DFT results

We ran PBEsol on r2SCAN+rVV10 geometries on an M-phase (P21/c) HfO2 (-111) film with 6 layers of metal ions and vacuum on both sides (with 2 H2O taken up on each face, doped with 1 Ti for Hf per 44 Å² cell, dopants in the middle layers) (remark: not checked against measurements; sensitive to the arrangement of H) and found that its magnitude of the doping-induced change in the vacuum-level step is 0.10 eV. When a slab model of the tetragonal ZrO2 (101) surface (P42/nmc, free-standing, 6 cation layers) (indexed on a 3.6 × 3.6 × 5.2 Å cell, with 2 H2O taken up on each face, doped with 1 Ge for Zr per 45 Å² cell, dopants in the middle layers) is calculated with r2SCAN+rVV10 (remark: not checked against measurements; sensitive to the arrangement of H), the magnitude of the doping-induced change in the vacuum-level step is 0.01 eV.